Formula; Case; Theory; Remark; Initial-state In 1s binding-energy shift (relative to its element's mean in the defect-free film) [eV]; Initial-state In 1s binding-energy shift (relative to the same atom without the defect) [eV]
amorphous indium-zinc oxide (5:1 In:Zn); "In atom (bonded to 5 O; 2.81 Å from the defect) at interstitial H (charge -1; as H on metal; nearest metals In at 1.8 Å, Zn at 1.9 Å, In at 2.8 Å, Zn at 2.9 Å and In at 2.9 Å)"; DFT-r2SCAN; "not checked against measurements; a learned potential made the glass; usually not the lowest form at this charge; without the cell's charged background, about 0.2 eV higher per unit of positive charge; with the core hole its sign may differ"; -0.28; -0.18